First-principles data

DFT (r2SCAN) run on O2V in Fd-3m, #227 finished: electronic density of states near the Fermi level (within about 0.4 eV) = 0.546 states/eV per atom, spin polarization around the Fermi energy = 87.53 %, elastic constant C11 = 115.9 GPa, elastic constant C12 = 118.2 GPa, elastic constant C44 = 24.27 GPa, maximum local spin moment = 1.030 Bohr magnetons
DFT (LDA) run on MoNbS4 in P-6m2, #187, +1% uniaxial strain along [11-20] finished: electronic density of states near the Fermi level (within about 0.2 eV) = 0.437 states/eV per atom
MACE-MPA-0 (machine-learned potential) run on Al8P2As3Sb3 in P3m1 finished: formation energy = -0.35 eV per atom
DFT (PBEsol) run on ordered Ba0.5Sr0.5ZrO3 in P4/mmm, #123 finished: CBM effective mass = 0.49 m_e
PET-OMat-S+D3(BJ) (machine-learned potential) run on ordered Tl2CTe0.5Se0.25S0.25 in R3m, #160, -2% biaxial strain in the (11-20) plane finished: strain energy Es = 6.017 meV/atom, avg. in-plane stress (+ = tension) = -1.778 GPa
DFT (r2SCAN) run on Ge2Si2Ti3V in Pmmm, #47, +1.6% biaxial strain in the (001) plane, other dimensions held (remark: doubtful: the average over energy may be far from the value at the Fermi level itself, and can even change the other way) finished: electronic density of states near the Fermi level (within about 0.2 eV) = 0.593 states/eV per atom
DFT (PBEsol) run on Mg3CdZn2S6 in P3m1, on the lattice of Mg3CdZn2Se6 finished: computed smallest valence-to-conduction band gap at the same k-point = 1.572 eV
DFT (PBE) run on ordered NbWS2.5Te0.5Se in Pm, #6, +3.38% shear strain between [010] and [100] finished: electronic density of states near the Fermi level (within about 0.4 eV) = 0.338 states/eV per atom